| Compound | Case | Functional | Remark | Result |
|---|---|---|---|---|
| pristine mixed-dimer-terminated InP(001)-2×4 | reaction H2O(g) → OH* + H* (dissociative adsorption; OH goes to the In atom and H to the P atom) at the two atoms of one dimer (bare In and bare P), in-plane supercell area 2.77 nm² | HSE06-D3(BJ)//r2SCAN+rVV10 | r2SCAN+rVV10 missed its lab check on barriers | activation energy with respect to the adsorbed reactant 0.97 eV; ΔETS with reactants at infinite separation as reference 0.41 eV; Ea,rev 0.79 eV |
| a-Hf₂Si₂O₅N₂ | reaction Hf-N + NH3 → Hf-NH2 + H-N of one molecule with one Hf-N bond, single representative bond, d(Hf–N) = 2 Å, attacked Hf bonded to 5 O + 1 N, leaving N to 2 Si + 1 Hf at 100° and 139° from the bond | PBE0-D3(BJ) on r2SCAN+rVV10 geometries | barely checked against measurements; a learned potential made the glass; other bonds change too; probably about 0.2 eV too low, to judge by coupled cluster on molecules; the search is unsure in glasses with a metal; includes the molecule's move from another atom, where it may react more easily; the attacked bond doesn't fully break; a higher saddle may lie on the way | activation energy Ea from the lowest-energy pre-reaction state at the bond 1.43 eV |